At the DFT-r2SCAN level, oxygen vacancy near the a-ZrO2/a-SiO2 interface (2.7 Å deep in a-SiO2 from interface 2, bonded to 2 Si, for E_F at the valence band edge of a-ZrO2 and O2 molecules as the reservoir) (remark: one site in one model; not checked against measurements) shows a formation energy of the 0 charge state of 5.86 eV.
At the r2SCAN+rVV10 level, a top Si atom (originally bonded to 3 N and 1 F) carrying 1 CF3COO (the surface has 1 F fewer) on β-Si3N4(0001) with F and NH coverages of 6.0 and 6.0 nm⁻², respectively (A = 1.50 nm² per surface cell) shows a Bader charge on Si of 3.25 e, a sum of the Bader charges of the ligands of -0.88 e, an outward relaxation of the Si atom of -0.02 Å, a smallest bond length linking the silicon atom to the surface of 1.69 Å and a residual coordination number of the Si atom to the surface of 3.
According to ωB97X-D3(BJ), the gas-phase exchange SiH(N(CH3)2)3 + AlCl3 = SiCl(N(CH3)2)3 + AlHCl2 has a length of the newly formed Si–Cl bond in the first product of 2.09 Å, a BO_Mayer(Si–Cl) of the new bond in product 1 of 1.10, a Si Hirshfeld charge (first product) of 0.44 e, an Al-H bond length in the second product (bond formed by the reaction) of 1.56 Å, a Mayer bond order of the second product's new aluminum–hydrogen bond of 0.96 and a Hirshfeld charge on Al in the second product of 0.54 e.
At the HISS level, a near-interface Si vacancy at nitrided SiO2 on the polar faces of 4H-SiC (1.3 Å into the 4H-SiC from interface 2, the C face, (000-1), of 4H-SiC against nitrided SiO2, at a site bonded to 2 C + 2 N, Fermi level at the VBM of 4H-SiC, against Si) (remark: one site in one model; not checked against measurements) shows a formation energy of the -3 charge state of 14.64 eV and a formation energy of the -4 charge state of 19.38 eV.
At the DFT-PBEsol level, Ag diffusion along the Σ11 (113)[1-10] symmetric tilt grain boundary in fcc Rh (remark: the same calculation in r2SCAN missed its lab check) shows a total activation energy for diffusion along [1-10] of 2.74 eV, a total activation energy for diffusion along [33-2] of 3.62 eV, an activation energy difference relative to bulk diffusion, along the easiest direction of -1.09 eV and a minimum Q_gb plus segregation energy, relative to lattice diffusion of -1.43 eV.
According to r2SCAN+rVV10 on rescaled r2SCAN geometries, the bound Cl–vacancy pair, with the vacancy on the Nb site, in Nb4N3 (niobium nitride) (I4/mmm, no. 139) (minimum-energy V_Nb site, Cl neighbors: 5 Nb + 8 N, incl. E_f(V_Nb), μ_Cl from Cl2(g), μ_Nb from elemental Nb) (remark: not checked against measurements) has a dissolution energy neglecting zero-point vibrations of 1.36 eV and a solution energy including r2SCAN zero-point energy of 1.40 eV.
According to ωB97M-V//r2SCAN+rVV10, the reaction Ga(HCOO)2* + F* + HCOOH(g) → Ga(HCOO)3* + HF(g) at a top Ga atom (originally bonded to 5 F) on amorphous GaF3 model (A = 1.39 nm² per surface cell) (remark: not checked against measurements; one site of one small amorphous model) has a reaction energy of the ligand's uptake of 0.03 eV.
According to r2SCAN on HSE06 geometries, the complex formed by a F substitutional on C and a vanadium substitutional on Si in 4H-SiC (4H polytype, charge +2, spin 1, on the hexagonal site of C and the quasi-cubic site of Si, about C1 symmetry, nucleus: V with 3 C at 1.99 to 2.03 Å and 1 F at 2.06 Å, part of the defect and with the most spin) has a spin density integrated over the atom's Voronoi cell of 1.856 electrons.
At the B3LYP-D4/C-PCM with no outer waters level, aqueous [Pt(C2O4)(OH)(H2O)]⁻ (square planar, singlet, ligand bound by 2 carboxyl O; ligand, in any protonation state: oxalate) shows a highest vibrational wavenumber in the harmonic approximation of 3780 cm⁻¹.
According to detailed balance with unit sticking on rev-vdW-DF2, CH3CH(CH3)CH3 on the Al/Cu-terminated η2-CuAl(001) surface, with a the longest and b the shortest cell axis (remark: this method missed its lab check on binding energies) has a log10 of the rate constant for desorption in s⁻¹ at 200 °C of 11.4, a log10 of the rate constant for desorption in s⁻¹ at 300 °C of 12.0 and a log10 of the rate constant for desorption in s⁻¹ at 400 °C of 12.3.
At the DFT-PBEsol level, the band of the O-H stretch of hydrogen-bonded OH bonded to Si (the 2nd highest in wavenumber of 3 such; one mode per cell) at the reacting site after the step O-SiMe3* + Sn(NMe2)4 → O-Sn(NMe2)3* + SiMe3(NMe2) (earlier: SiMe3(NMe2) binds at O-H and loses NMe2 as HNMe2) on (101) surface of α-cristobalite SiO2 with 4.9 Q³ silanols/nm² (A_cell = 1.6 nm²) (remark: such values missed their lab check in r2SCAN+rVV10; the product may have lower forms) shows a harmonic vibrational wavenumber ν̃ of 2834 cm⁻¹.
At the LC-ωPBE-D3(BJ)/SMD//B3LYP-D4 level, the aqueous cleavage of the Sc-O bond of Sc(OH)2(H2O)-OSi(OH)3 (a cluster model of a silicate of Sc) by F⁻ (3 further explicit waters, etchant at 1 mol/L, a path on which the metal first binds the new group) (remark: this method missed its lab check; the metal has fewer neighbors than in many solids, so may react far more easily than its film; the metal may hold too few waters; ωB97M-V's barriers on metals are below measured ones; forms with a further bridge, which can be much lower, were left out) shows a Δ‡G at 25 °C (greatest increase from the reactants or any preceding local minimum) of 42.5 kJ/mol and a log10 of the Eyring rate constant per bond (s⁻¹) at 25 °C and 1 M etchant of 5.3.
At the level of a mean-field microkinetic model on r2SCAN+rVV10//rev-vdW-DF2 (worse than guessing on published processes), thermal ALD of Ni on Ni(111) with an Ni(iPr-dad)2 half-cycle followed by a H2O2 half-cycle (doses: 10 Pa for 2 s then 100 Pa for 10 s, with 5 s purges, iPr-dad: 1,4-diisopropyl-1,4-diazabutadiene) (remark: this model missed its lab check; the model has no sink for the precursor's carbon, so any that stays limits growth; no growth of Ni, with solid C favoured; that may be false, as this functional puts deposition too far uphill) shows a net per-cycle Ni growth at 100 °C of 0.00 atoms/nm² and a net per-cycle Ni growth at 200 °C of 0.00 atoms/nm².
According to PBE0-D3(BJ)/SMD//B3LYP-D4, the aqueous cleavage of the Si-O bond of Si(OH)3-OCH3 (a cluster model of deposited SiO2) by water (helped by H3PO4) (3 further explicit waters, etchant at 1 mol/L, associative path) (remark: this method missed its lab check; in ωB97M-V/SMD it lies below a neighboring minimum, so is no barrier from that side) has a free-energy change from the separated reactants to the second transition state (Si–O bond scission accompanied by hydrogen transfer) at 25 °C of 61.0 kJ/mol.
According to rev-vdW-DF2, an ordered monolayer of the thiol C7H8S (R-SH → RS* + ½ H2, R = benzyl) on bare Ir(111) (4.49 molecules per nm², 2 per cell) has an average number of bonds formed with the substrate of 3 per molecule and an average S–Ir bond length (molecule–surface) of 2.54 Å.
According to rev-vdW-DF2, the band of the bend of OH bonded to two Al (the 3rd highest in wavenumber of 4 such; one mode per cell) at the reacting site after the step O-H* + MoF6 → O-MoF5* + HF on hydroxyl-terminated α-Al2O3(0001) (15.3 μ-OH/nm²) (A_cell = 1.4 nm²) (remark: such values missed their lab check in r2SCAN+rVV10; the product may have lower forms) has a harmonic vibrational wavenumber ν̃ of 780 cm⁻¹.
According to r2SCAN+rVV10, a shorted capacitor of tetragonal (P42/nmc) Hf0.5Zr0.5O2 (100) between Ta-ended TaN(111) electrodes (8 cation planes thick, ordered alloy, clamped to the polar phase's lattice, pseudocubic indices, fourfold axis in the plane along the polar phase's long axis, rock-salt TaN strained to fit the film, abrupt single-domain model, at the narrower of its two interfaces) (remark: not checked against measurements; some inner layers became distorted; an electrode reconstructed; the film reconstructed here) has an interface distance d from the film's terminal cations to the electrode's first atomic layer of 2.70 Å, a buckling of the first electrode layer of 0.53 Å, an area-normalized Bader charge of the adjacent half-electrode of 3.59 e/nm², an average Bader charge of the film's outermost O atoms of -1.35 e and a largest outward offset of the film's O from its terminal cation layer of 1.54 Å.
According to PBEsol on HSE06 geometries, a Si dangling bond (backed by three O) with added Cl (charge 0; 4.6 Å into the amorphous SiO2 from the interface; nearest its centre are Cl at 1.0 Å, Si at 1.0 Å and O at 2.1 Å) in a stack of SiO2 on Si(110) (remark: atoms' shifts narrowly missed their lab check; one small model of the interface) has a defect-induced initial-state O 1s CLS of a single atom at 3.4 Å from the centre of the defect of -0.08 eV, a defect-induced initial-state Si 2p CLS of a single atom at 3.4 Å from the centre of the defect of -0.01 eV, a defect-induced initial-state Si 2p CLS of a single atom at 3.6 Å from the centre of the defect of 0.02 eV, an initial-state contribution to the defect-induced O 1s binding-energy shift ΔE_B of an individual atom 3.7 Å from the defect center (algebraically lower of 2 distinct shifts at that distance) of -0.03 eV, a defect-induced chemical shift of the oxygen 1s binding energy (initial state, one atom, higher-valued of 2 environments at 3.7 Å from the defect centre) of 0.08 eV and a defect-induced initial-state O 1s CLS of a single atom at 3.8 Å from the centre of the defect of -0.04 eV.
At the r2SCAN with a full core hole level, an O atom (neighbours Ga at 1.85 Å (which has 4 O), Zn at 1.94 Å (4 O), Zn at 1.99 Å (4 O); 2.36 Å from the defect) at an O vacancy (charge +2; the missing O was bonded to 1 Ga and 2 Zn; nearest metals Zn at 2.0 Å, Zn at 2.7 Å, Ga at 2.7 Å, Zn at 2.8 Å and Zn at 3.0 Å) in non-crystalline Ga-Zn oxide of metal composition Ga:Zn = 1:5 (convolved with a 1 eV broadening function, energies calibrated on the observed peak of ZnO) (remark: such values missed their lab check; a learned potential made the glass; includes a lasting rearrangement of the glass) shows an O K-edge onset energy (σ = 0.25 Mb) of 531.66 eV, an O K-edge XAS centroid (528–548 eV) of 538.74 eV, a location of the 1st of 3 maxima in the O K-edge absorption cross-section of 533.2 eV, an O K-edge absorption peak energy (2nd of 3 peaks) of 536.6 eV and an energy position of peak 3 of 3 in the O K-edge absorption spectrum of 540.9 eV.
At the RPBE//r2SCAN+rVV10 level, the removal of one surface atom as SiF2(g) on F-terminated Si(111) (one F per top Si atom) with 6.9 F per nm² additionally adsorbed (A = 1.15 nm² per surface cell) (remark: not checked against measurements; a rebuilt layer, which a real surface needn't reach; an upper bound) shows a ΔE_rem (minimum over sites found, any ligands supplied by the surface) of 1.02 eV.
At the DFT-r2SCAN level, the Y_{Al}-N_{i} associate in AlN (aluminum nitride) (most stable geometry for each charge state) (remark: not checked against measurements) shows a relaxation volume in charge state -1 with the Fermi level at the valence band maximum of 22.5 Å3, a relaxation volume ΔV_rel of the -1 charge state, Fermi energy at the conduction band edge of 15.7 Å3, a slope of defect formation energy vs. (001) biaxial tensile strain, charge state -1, Fermi level at VBM of -735 meV/%, a dE_f/dε for uniaxial stress ∥ [100] (ε > 0 in tension, q = -1, E_F = E_VBM, min. over orientations) of -263 meV/% and a maximum strain derivative of the defect formation energy over orientations, uniaxial tension along [100], charge state -1, Fermi level at the VBM of -261 meV/%.
According to PBEsol on HSE06 geometries, the Sc_{Ga}-V_{N} associate in GaN (gallium nitride) (charge +2, spin 1/2, about Cs symmetry, nucleus: Ga with 3 N at 1.88 to 1.89 Å, 3.35 Å from the atom with the most spin) (remark: the isotropic part lacks core polarization) has a Fermi contact term for ⁶⁹Ga of -11.5 MHz and a dipolar hyperfine coupling T(⁶⁹Ga) (A∥ = A_iso + 2T) of 18.7 MHz.
At the DFT-HSE06 level, the C_{As}-V_{B} associate in cubic BAs (most stable geometry for each charge state) (remark: the spin is unsure; not checked against measurements) shows a CTL (0/-1) referenced to the valence band edge, cell volume changed hydrostatically by -1.5% of 0.620 eV, a CTL (0/-1) referenced to the valence band edge, cell volume changed hydrostatically by +1.5% of 0.614 eV, a thermodynamic transition level 0/-1 above the valence band edge for -2% biaxial strain on (001), in the most stable defect orientation of 0.527 eV, a thermodynamic transition level 0/-1 above the valence band edge for +2% biaxial strain on (001), in the most stable defect orientation of 0.426 eV, an ε(0/-1) − E_VBM for the lowest-energy orientation under [110] uniaxial stress at -1% strain of 0.534 eV and an ε(0/-1) − E_VBM for the lowest-energy orientation under [110] uniaxial stress at +1% strain of 0.558 eV.
According to ωB97M-V/SMD//B3LYP-D4, the aqueous cleavage of the Zn-O bond of Zn(OH)(H2O)2-OIn(OH)2(H2O) (a cluster model of an oxide of In, Ga, Zn or Sn, such as IGZO or ITO) by HF with H3O⁺ (reactants plus 3 explicit H2O, preformed etchant complex conc. 1 M, incoming group attaches to the metal first) (remark: this method missed its lab check; includes the metal's uptake of water; the metal may hold too few waters; forms with a further bridge, which can be much lower, were left out) has a ΔG(separated reactants → reactant complex) at 25 °C of -110.9 kJ/mol, a Gibbs free energy of the first transition state (Zn-F bond formation) relative to the separated reactants at 25 °C of -102.0 kJ/mol, a Gibbs free energy of the intermediate (bond intact, new non-water ligand on the metal) relative to the separated reactants at 25 °C of -118.6 kJ/mol, a Gibbs free energy of TS2 (Zn–O bond cleavage) relative to the separated reactants at 25 °C of -83.8 kJ/mol and a Gibbs free energy of the product complex relative to the separated reactants at 25 °C of -98.7 kJ/mol.
According to harmonic transition-state theory on optB88-vdW//rev-vdW-DF2, the dissociation of adsorbed SiH4 into adsorbed SiH3 and adsorbed H on the Si-terminated (011) surface of PtSi (b < a < c setting) precovered with 5.7 F per nm² (lateral cell area: 1.58 nm²) (remark: the same calculation in rev-vdW-DF2 missed its lab check on clean surfaces' barriers; the layer has a lower arrangement that the search missed; the surface itself rearranges; counts from the reactant's rearranged layer; any barrier to entering the layer is left out) has a log10 of the reactive sticking coefficient at 300 °C, neglecting site blocking by the layer of -5.5.
According to DFT-r2SCAN, an O atom (bonded to 2 In and 2 Zn; 3.30 Å from the defect) at interstitial H (charge +1; as a hydroxyl; nearest metals In at 2.5 Å, Zn at 2.5 Å, Zn at 2.5 Å, Ga at 2.8 Å and Zn at 3.1 Å) in InGaZnO4 with an amorphous structure (remark: not checked against measurements; a learned potential made the glass; without the cell's charged background, about 0.2 eV higher per unit of positive charge; with the core hole its sign may differ) has an initial-state O 1s core-level binding energy shift relative to the O average in the defect-free film of 0.70 eV and an initial-state O 1s core-level shift (CLS) from the same atom's binding energy in the pristine structure of 0.11 eV.
At the rev-vdW-DF2 on r2SCAN+rVV10 geometries level, one Ar atom in amorphous-phase TiSi2O6 (at one cell's bottleneck, in a ring of 2 Ti, 4 Si and 6 O atoms, centred 1.86 Å from the nearest atom of the undisturbed glass, closest contact Ar to O 2.66 Å) (remark: not checked against measurements; a learned potential made the glass) shows an activation energy for permeation, from the gas phase to the top of the easiest path through the glass of 1.39 eV and a percolation barrier for diffusion through the glass, measured from the deepest site of 1.60 eV.
At the rev-vdW-DF2 level, WOF4 adsorbed on Si-terminated tetragonal WSi2(112) precovered with 6.4 Cl per nm² (1.24 nm² cell) (remark: the surface itself rearranges; the layer has a lower arrangement that the search missed; may include a further rebuilding of the surface) shows an adsorbate net charge from Bader charge analysis of -0.09 e, an adsorption-induced work function shift Δφ of 0.26 eV and a highest harmonic wavenumber of the adsorbate of 1029 cm⁻¹.
At the DD-r2SCAN level, a N_{O} center in anatase (TiO2) (μ_tot(q = +3) = 2 μB, μ_tot(q = +2) = 1 μB, q = +2 in a metastable atomic configuration) (remark: one charge is never the lowest (negative U); the host also self-traps holes; such values missed their lab check) shows a vertical emission energy for radiative hole capture at charge state +2 of 0.88 eV and a Franck-Condon photoionization energy for hole release from charge +3 of 3.75 eV.
According to binary-encounter-Bethe (BEB) theory on G0W0 levels//ωB97X-D3(BJ), gaseous SnH(OMe) (name: hydrido(methoxo)tin) (remark: not checked against measurements) has a peak position of the electron-impact ionization cross section of 66 eV.
According to ωB97M-V/C-PCM//B3LYP-D4, the aqueous cleavage of the Si-N bond of SiF2-NH in the ring SiF2NH(SiH2NH) (a cluster model of silicon nitride) by HF with H3O⁺ (3 further explicit waters, etchant at 1 mol/L, its parts already together, associative path) (remark: this method missed its lab check) has a ΔG(separated reactants → reactant complex) at 25 °C of 20.1 kJ/mol, a ΔG(INT1, adduct) at 25 °C relative to separated reactants of -80.1 kJ/mol, a ΔG of the second intermediate vs. separated reactants (adduct, 25 °C) of -78.1 kJ/mol and a Gibbs free energy of the product complex relative to the separated reactants at 25 °C of -141.9 kJ/mol.
According to optB88-vdW//rev-vdW-DF2, MoO2Br2* → MoO2Br* + Br* on Cl-precovered, Si-terminated tetragonal MoSi2(112) (8.1 Cl/nm²) (lateral cell area: 1.24 nm²) (remark: the same calculation in rev-vdW-DF2 missed its lab check on clean surfaces' barriers; the layer has a lower arrangement that the search missed; the barrier may be far too high, as the path may not begin at the reactant's lowest pose; the saddle has no imaginary mode on a rigid slab; the surface itself rearranges; the layer rearranges into a higher form than its reference, and a lower one may exist; may include a further rebuilding of the surface) has a transition-state energy relative to the gas-phase reactant of 0.58 eV.